First-principles data

[r2SCAN] monoclinic Sr2Pd3Zn2 [C2/m]: mean atoms-in-molecules (AIM) charge on Sr = 1.32 e, mean atoms-in-molecules (AIM) charge on Pd = -0.87 e, mean atoms-in-molecules (AIM) charge on Zn = -0.02 e
[r2SCAN+rVV10] tetragonal Cs2TcOBr5 [I4mm]: mean atoms-in-molecules (AIM) charge on Cs = 0.85 e, mean atoms-in-molecules (AIM) charge on Tc = 1.70 e, mean atoms-in-molecules (AIM) charge on O = -0.67 e, mean atoms-in-molecules (AIM) charge on Br = -0.55 e
[r2SCAN+rVV10] 1T-chromium diselenide: mean atoms-in-molecules (AIM) charge on Cr = 1.20 e, mean atoms-in-molecules (AIM) charge on Se = -0.60 e
[r2SCAN] La4CuAl3 [P4/mmm]: mean atoms-in-molecules (AIM) charge on La = 1.10 e, mean atoms-in-molecules (AIM) charge on Cu = -1.11 e, mean atoms-in-molecules (AIM) charge on Al = -1.10 e
[r2SCAN+rVV10] triclinic Ce6CoBr10 [P-1]: mean atoms-in-molecules (AIM) charge on Ce = 1.56 e, mean atoms-in-molecules (AIM) charge on Co = -2.08 e, mean atoms-in-molecules (AIM) charge on Br = -0.73 e
[r2SCAN+U] Fr2UBr6 [Fm-3m]: mean atoms-in-molecules (AIM) charge on Fr = 0.88 e, mean atoms-in-molecules (AIM) charge on U = 2.24 e, mean atoms-in-molecules (AIM) charge on Br = -0.67 e
[r2SCAN+rVV10] orthorhombic Ba5Al2As6 [Pbam]: mean atoms-in-molecules (AIM) charge on Ba = 1.31 e, mean atoms-in-molecules (AIM) charge on Al = 1.73 e, mean atoms-in-molecules (AIM) charge on As = -1.67 e
[r2SCAN] monoclinic Gd3(BO3)2F3 [C2/c]: mean atoms-in-molecules (AIM) charge on Gd = 2.29 e, mean atoms-in-molecules (AIM) charge on B = 2.41 e, mean atoms-in-molecules (AIM) charge on O = -1.54 e, mean atoms-in-molecules (AIM) charge on F = -0.81 e
[r2SCAN+rVV10] orthorhombic Te2SeO7 [Pmn21]: mean atoms-in-molecules (AIM) charge on Te = 2.53 e, mean atoms-in-molecules (AIM) charge on Se = 2.96 e, mean atoms-in-molecules (AIM) charge on O = -1.15 e
[r2SCAN] orthorhombic Sc2ZrZn8 [Immm]: mean atoms-in-molecules (AIM) charge on Sc = 1.47 e, mean atoms-in-molecules (AIM) charge on Zr = 1.40 e, mean atoms-in-molecules (AIM) charge on Zn = -0.54 e
[r2SCAN+rVV10] monoclinic NaTlIn2Br4 [P2/m]: mean atoms-in-molecules (AIM) charge on Na = 0.88 e, mean atoms-in-molecules (AIM) charge on Tl = 0.64 e, mean atoms-in-molecules (AIM) charge on In = 0.72 e, mean atoms-in-molecules (AIM) charge on Br = -0.74 e
[r2SCAN] tetragonal ZnGa2 [I4/mmm]: mean atoms-in-molecules (AIM) charge on Zn = 0.06 e, mean atoms-in-molecules (AIM) charge on Ga = -0.03 e
[r2SCAN] ScAl5 [Cmmm]: mean atoms-in-molecules (AIM) charge on Sc = 1.26 e, mean atoms-in-molecules (AIM) charge on Al = -0.25 e
[r2SCAN] trigonal PbIr2O6 [P-31m]: mean atoms-in-molecules (AIM) charge on Pb = 1.61 e, mean atoms-in-molecules (AIM) charge on Ir = 2.00 e, mean atoms-in-molecules (AIM) charge on O = -0.93 e
[r2SCAN] rhombohedral Li2ScNpO6 [R3]: mean atoms-in-molecules (AIM) charge on Li = 0.91 e, mean atoms-in-molecules (AIM) charge on Sc = 2.14 e, mean atoms-in-molecules (AIM) charge on Np = 2.95 e, mean atoms-in-molecules (AIM) charge on O = -1.15 e
[r2SCAN] rhombohedral LiBa3TaO6 [R-3c]: mean atoms-in-molecules (AIM) charge on Li = 0.91 e, mean atoms-in-molecules (AIM) charge on Ba = 1.55 e, mean atoms-in-molecules (AIM) charge on Ta = 2.93 e, mean atoms-in-molecules (AIM) charge on O = -1.41 e
[r2SCAN+U] Co2O3 [Pbcn]: mean atoms-in-molecules (AIM) charge on Co = 1.51 e, mean atoms-in-molecules (AIM) charge on O = -1.01 e
[r2SCAN] tetragonal Fe2NiIr [I4/mmm]: mean atoms-in-molecules (AIM) charge on Fe = 0.60 e, mean atoms-in-molecules (AIM) charge on Ni = -0.13 e, mean atoms-in-molecules (AIM) charge on Ir = -1.07 e
[r2SCAN+rVV10] cubic Fr2LiSbAt6 [Fm-3m]: mean atoms-in-molecules (AIM) charge on Fr = 0.83 e, mean atoms-in-molecules (AIM) charge on Li = 0.90 e, mean atoms-in-molecules (AIM) charge on Sb = 0.86 e, mean atoms-in-molecules (AIM) charge on At = -0.57 e
[r2SCAN] tetragonal CaScAu2 [P4/mmm]: mean atoms-in-molecules (AIM) charge on Ca = 1.37 e, mean atoms-in-molecules (AIM) charge on Sc = 1.64 e, mean atoms-in-molecules (AIM) charge on Au = -1.51 e
[r2SCAN+rVV10] monoclinic C7H4N2O2S2 [P21/c]: mean atoms-in-molecules (AIM) charge on C = 0.09 e, mean atoms-in-molecules (AIM) charge on H = 0.22 e, mean atoms-in-molecules (AIM) charge on O = -0.49 e, mean atoms-in-molecules (AIM) charge on N = -0.49 e, mean atoms-in-molecules (AIM) charge on S = 0.22 e
[r2SCAN] monoclinic Ba8AuZn2 [C2/m]: mean atoms-in-molecules (AIM) charge on Ba = 0.71 e, mean atoms-in-molecules (AIM) charge on Au = -2.11 e, mean atoms-in-molecules (AIM) charge on Zn = -1.80 e
[r2SCAN+rVV10] orthorhombic (NH4)2H2P2O6 [Pccn]: mean atoms-in-molecules (AIM) charge on N = -1.21 e, mean atoms-in-molecules (AIM) charge on H = 0.54 e, mean atoms-in-molecules (AIM) charge on P = 3.03 e, mean atoms-in-molecules (AIM) charge on O = -1.51 e
[r2SCAN] triclinic NpP2BrO8 [P-1]: mean atoms-in-molecules (AIM) charge on Np = 2.92 e, mean atoms-in-molecules (AIM) charge on P = 3.88 e, mean atoms-in-molecules (AIM) charge on Br = 0.39 e, mean atoms-in-molecules (AIM) charge on O = -1.38 e
[r2SCAN] tetragonal SrNi4Al8 [I4/mmm]: mean atoms-in-molecules (AIM) charge on Sr = 1.17 e, mean atoms-in-molecules (AIM) charge on Ni = -1.88 e, mean atoms-in-molecules (AIM) charge on Al = 0.79 e
[r2SCAN+rVV10] monoclinic Tl3BiPo [P21/m]: mean atoms-in-molecules (AIM) charge on Tl = 0.24 e, mean atoms-in-molecules (AIM) charge on Bi = -0.16 e, mean atoms-in-molecules (AIM) charge on Po = -0.57 e
[r2SCAN] monoclinic zinc orthoborate [C2/c]: mean atoms-in-molecules (AIM) charge on Zn = 1.37 e, mean atoms-in-molecules (AIM) charge on B = 2.42 e, mean atoms-in-molecules (AIM) charge on O = -1.49 e
[r2SCAN] Hf2Ta5Fe6 [R-3m]: mean atoms-in-molecules (AIM) charge on Hf = 1.20 e, mean atoms-in-molecules (AIM) charge on Ta = 0.32 e, mean atoms-in-molecules (AIM) charge on Fe = -0.66 e
[r2SCAN] rhombohedral Mg2Pd4AuBi [R-3m]: mean atoms-in-molecules (AIM) charge on Mg = 1.61 e, mean atoms-in-molecules (AIM) charge on Pd = -0.71 e, mean atoms-in-molecules (AIM) charge on Au = -0.57 e, mean atoms-in-molecules (AIM) charge on Bi = 0.21 e
[r2SCAN] hexagonal Gd7Pt3 [P63mc]: mean atoms-in-molecules (AIM) charge on Gd = 1.04 e, mean atoms-in-molecules (AIM) charge on Pt = -2.43 e
[r2SCAN] tetragonal Sr2Pt4InAl3 [P-4m2]: mean atoms-in-molecules (AIM) charge on Sr = 1.43 e, mean atoms-in-molecules (AIM) charge on Pt = -2.17 e, mean atoms-in-molecules (AIM) charge on In = 0.48 e, mean atoms-in-molecules (AIM) charge on Al = 1.77 e
[r2SCAN] monoclinic Nb6P2N [C2/m]: mean atoms-in-molecules (AIM) charge on Nb = 0.82 e, mean atoms-in-molecules (AIM) charge on P = -1.60 e, mean atoms-in-molecules (AIM) charge on N = -1.74 e